{"formula": "Cu3NbS3Se", "sg": "R3m", "xc": "GW (G0W0@r2SCAN)", "calculated band gap [eV]": 2.5}
{"formula": "La6MoO12", "sg": "R-3", "xc": "HSEsol", "calculated band gap [eV]": 3.7}
{"formula": "wurtzite ZnO", "sg": "P63mc", "case": "+1.6% biaxial strain in the (10-10) plane, other dimensions held", "xc": "WC", "calculated band gap [eV]": 0.6, "measured": "unstrained ZnO (P63mc): band gap 3.2 eV (300 K)"}
{"formula": "Ag2GaBSSe3", "sg": "P1", "xc": "TM", "remark": "doubtful: the cell isn't fully relaxed", "calculated band gap [eV]": 1.5}
{"formula": "HfTiO4", "sg": "P2/c", "case": "on the lattice of HfZrO4", "xc": "DD-r2SCANH", "calculated band gap [eV]": 4.8, "measured": "HfTiO4 (orthorhombic, Pbcn): optical gap 3.42 eV (nanostructure, nanocrystalline sputtered film, allowed indirect transition, optical transmission)"}
{"formula": "BaHfAs2O8", "sg": "C2/m", "case": "at 4 GPa", "xc": "HSE", "calculated band gap [eV]": 6.1}
{"formula": "ScIn2N3", "sg": "P-3m1", "case": "-1% equibiaxial strain in (0001)", "xc": "PBE0", "calculated band gap [eV]": 3.0}
{"formula": "Mo3In", "sg": "Cmmm", "case": "fixed Nb3In cell", "xc": "HSEsol+SOC", "calculated band gap [eV]": 0.0}
{"formula": "La4Cu3Ge", "sg": "Pmm2", "xc": "HSE", "calculated band gap [eV]": 0.0}
{"formula": "silver indium diselenide (AgInSe2)", "sg": "Pmn2_1", "xc": "LAK", "calculated band gap [eV]": 0.0, "measured": "AgInSe2 (I-42d): band gap 1.18 eV"}
{"formula": "W3Ge", "sg": "Pm-3n", "xc": "MS-B86bl", "calculated band gap [eV]": 0.0}
{"formula": "KCa2InCl6", "sg": "R3", "xc": "HSE", "calculated band gap [eV]": 4.7}
{"formula": "Cd3ZnSe3Te", "sg": "Cm", "xc": "DD-RSH-CAM", "calculated band gap [eV]": 1.7}
{"formula": "IrPt4", "sg": "I4/m", "case": "ε_[110] = +2%, uniaxial", "xc": "SCAN", "calculated band gap [eV]": 0.0}
{"formula": "MgCuPtZn3", "sg": "Amm2", "xc": "HSEsol", "calculated band gap [eV]": 0.0}
{"formula": "CsRbNa2Cd2O4", "sg": "Cm", "xc": "HISS", "calculated band gap [eV]": 3.1}
{"formula": "GaAl3AsSb3", "sg": "P3m1", "case": "ε_[0001] = -1.2%, uniaxial", "xc": "HSE", "calculated band gap [eV]": 0.3}
{"formula": "Nb", "sg": "Im-3m", "case": "-2% biaxial strain in the (001) plane", "xc": "LDA", "calculated band gap [eV]": 0.0, "measured": "unstrained Nb (Im-3m): band gap 0 eV (a metal, no gap)"}
{"formula": "K3CuC4N4", "sg": "R3c", "xc": "HSE", "calculated band gap [eV]": 5.6}
{"formula": "RbCdP", "sg": "P6_3/mmc", "xc": "r²SCAN", "calculated band gap [eV]": 0.6}
{"formula": "HfZn2Ga", "sg": "F222", "xc": "r²SCAN", "calculated band gap [eV]": 0.0}
{"formula": "Nb2ZnCl6", "sg": "C2/m", "case": "fixed Nb2CdCl6 cell", "xc": "PBEsol+DMFT", "calculated band gap [eV]": 0.0}
{"formula": "tetragonal CHN", "case": "at 1.5 GPa", "xc": "HSE06+D3", "calculated band gap [eV]": 8.1}
{"formula": "Li2PbSe3", "sg": "Imm2", "xc": "r²SCAN", "calculated band gap [eV]": 0.7}